Computed values

Ni4FeOs [Pmmm, #47]
functional: r²SCAN
remark: doubtful: it includes the strain energy of another functional's geometry
ΔEf: 0.04 eV per atom

Hg2Zn2SSe3 [R3m, #160]
functional: WC
remark: doubtful: it includes the strain energy of another functional's geometry
ΔEf: -0.45 eV per atom

USb [P63/mmc], started as wurtzite
functional: r²SCAN
ΔEf: -0.39 eV per atom
experiment: USb (Fm-3m): formation enthalpy = -138.5 kJ/mol (298.15 K, direct reaction calorimetry)

GaCuSeS [P-4, #81]
functional: r²SCAN
ΔEf: -0.64 eV per atom

CHN [I4mm, #107]
functional: r2SCAN+D3(BJ)
ΔEf: 0.28 eV per atom

Al2Cu3RhNb2 [P3m1, #156]
functional: r²SCAN
ΔEf: -0.27 eV per atom

Ni9InSn2 [P-6m2]
functional: r²SCAN
remark: doubtful: it includes the strain energy of another functional's geometry
ΔEf: 0.37 eV per atom

PdPt2Fe [Pmmm, #47]
functional: PET-OMat-S (machine-learned potential)
ΔEf: -0.17 eV per atom